{"formula": "K2HOBr", "sg": "P2_1/m", "case": "(010) surface plane, 8.4 Å thin film", "xc": "MACE-MPA-0 (machine-learned potential)", "surface energy [J/m2]": 0.3}
{"formula": "CaMgMo2O8 (calcium magnesium molybdenum oxide)", "sg": "P422", "xc": "WC", "V/N [A^3/atom]": 12}
{"formula": "Li2BaSrSb2", "sg": "P-3m1", "case": "neutral Sr-on-Ba antisite, 24-atom cell, from the pure elements", "xc": "HSE06", "remark": "doubtful: it includes the strain energy of another functional's geometry", "ΔEf [eV]": 0.2}
{"formula": "MoPd2 intermetallic", "sg": "I4/mmm", "case": "neutral interstitial O atom, 27-atom simulation cell", "xc": "r2SCAN", "D(E) averaged from about 0.4 eV below to about 0.4 eV above EF [states/eV per atom]": 0.740}
{"formula": "Ba4GeBr4", "sg": "C2/m", "case": "neutral Ge-on-Br antisite (5-fold site), 27-atom cell, from the pure elements", "xc": "PET-OMat-S (machine-learned potential)", "ΔEf [eV]": 4.4}
{"formula": "YbPd2Si (ytterbium palladium silicide)", "sg": "Pnma", "case": "(010) surface plane, 6.9 Å thin film", "xc": "PBEsol", "D(E) averaged from about 0.2 eV below to about 0.2 eV above EF [states/eV per atom]": 2.618}
{"formula": "Ca4Sb2S", "sg": "I-42d", "case": "neutral vacant S site, 28-atom simulation cell", "xc": "HSE06", "computed largest gap near EF [eV]": 0.832, "computed E_LUMO − E_HOMO [eV]": 0.832}
{"formula": "Sc4FeZn3 intermetallic", "sg": "P4/mmm", "case": "(110) surface plane, 9.1 Å thin film", "xc": "PBEsol", "work function Φ [eV]": 3.8}
{"formula": "ordered Cd0.5Zn0.5S", "sg": "Pmc2_1", "case": "(110) surface plane, 6.8 Å thin film", "xc": "HSE06", "E_vac − E_VBM [eV]": 6.6}
{"formula": "BiSeBr", "sg": "P3m1", "case": "two-dimensional crystal, 1 monolayer", "xc": "HSE06+D3", "energy of cleavage [J/m2]": 0.2}
{"formula": "Sb2SeTe2", "sg": "P-1", "case": "Cl dopant on a Se site (6-fold site), substituted fraction x = 1/6", "xc": "HSE06+D3(BJ)", "computed E_LUMO − E_HOMO [eV]": 0.000}
{"formula": "MgPb6S7", "sg": "C2/m", "xc": "LAK", "reciprocal of the direction-averaged inverse hole effective mass [m_e]": 0.314}
{"formula": "TaMnPt2 intermetallic", "sg": "P4/mmm", "case": "neutral antisite Pt on the Mn sublattice, 32-atom cell, μi = μi(pure element)", "xc": "PBEsol", "ΔEf [eV]": -0.1}
{"formula": "Ta2MoN3 (tantalum molybdenum nitride)", "sg": "Pmc2_1", "case": "(110) surface plane, 8.2 Å thin film", "xc": "PBEsol", "computed bandgap energy [eV]": 0.0}
{"formula": "Ag2Al2SSe3", "sg": "C2", "xc": "PBEsol", "reciprocal of the direction-averaged inverse hole effective mass [m_e]": 0.416, "G_VRH [GPa]": 17.43, "Hill-averaged Young's modulus [GPa]": 46.55, "Poisson's ratio (Voigt–Reuss–Hill average)": 0.335, "longitudinal sound speed in the polycrystalline material [km s⁻¹]": 3.809}
{"formula": "SnAt2", "sg": "P6_3mc", "case": "two-dimensional crystal, 1 monolayer", "xc": "LDA", "reciprocal of the direction-averaged inverse hole effective mass [m_e]": 0.759}
{"formula": "Pt5PdCu6", "sg": "P2/m", "case": "(001) surface, 13.0 Å film", "xc": "vdW-DF2", "work function Φ [eV]": 5.6}
{"formula": "AuSnSb (gold tin antimonide)", "sg": "P2_13", "case": "(001) surface plane, 6.6 Å thin film", "xc": "r2SCAN", "remark": "doubtful: the cells may differ in a second way, such as a distortion that only some of them made, so their differences needn't come from the stated change", "work function Φ [eV]": 4.4}
{"formula": "Y4Ru2Ag intermetallic", "sg": "R-3m", "xc": "PET-OMat-S (machine-learned potential)", "bulk elastic modulus [GPa]": 78}
{"formula": "UFe4Al8 intermetallic", "sg": "C2/m", "case": "neutral vacant Al site (12-fold site), 26-atom simulation cell", "xc": "r2SCAN", "D(E) averaged from about 0.4 eV below to about 0.4 eV above EF [states/eV per atom]": 0.645, "spin polarization near the Fermi level [%]": -12.05, "total magnetic moment per cell [μB]": 20.25, "largest on-site spin moment [μB]": 2.272}
{"formula": "Ni5Co5Cu intermetallic", "sg": "Cm", "xc": "MACE-MPA-0 (machine-learned potential)", "formation enthalpy [eV/atom]": 0.0}
{"formula": "ZrVAt6", "sg": "P-31m", "case": "neutral native Zr interstitial, 24-atom simulation cell", "xc": "PBEsol+SOC", "remark": "doubtful: the moment doesn't fit the electron count, so bands are partly filled on this k-mesh", "total magnetic moment per cell [μB]": 10.04, "largest on-site spin moment [μB]": 2.420, "maximum absolute site-resolved orbital moment m_orb [μB]": 0.135}
{"formula": "Ti3Ir2NiAl3 intermetallic", "sg": "P-62m", "xc": "OFR2", "remark": "doubtful: the average over energy may be far from the value at the Fermi level itself, and can even change the other way", "D(E) averaged from about 0.4 eV below to about 0.4 eV above EF [states/eV per atom]": 0.424}
{"formula": "CaCu4Zn2", "sg": "I4/mmm", "case": "(101) surface, 3.9 Å film", "xc": "r2SCAN+D4", "work function Φ [eV]": 4.3}